DFT results

| compound | space group | theory | result |
|---|---|---|---|
| In2MoO6 | P321, trigonal | DFT-r2SCAN | electron self-trapping energy 0.24 eV; energy of the self-trapped electron level below the conduction band edge 0.77 eV |
| Ti2FeCo | Fm-3m | DFT-r2SCAN | average vacancy-set energy 1.67 eV |
| AgZn16Ge8Si8As31 | P1, triclinic | r2SCANh | density 5.05 g/cm3 |
| Ba4GeO6 | R-3c, rhombohedral | DFT-r2SCAN | density 6.29 g/cm3; energy relative to competing phases 143 meV/atom; E_coh 5.22 eV per atom |